First-principles data

* LiSbO₃ (Pnna): r2SCAN single-crystal elastic constant C11 288 GPa, single-crystal elastic constant C12 41.8 GPa, single-crystal elastic constant C13 95.1 GPa, single-crystal elastic constant C22 150 GPa, single-crystal elastic constant C23 76.2 GPa, single-crystal elastic constant C33 233 GPa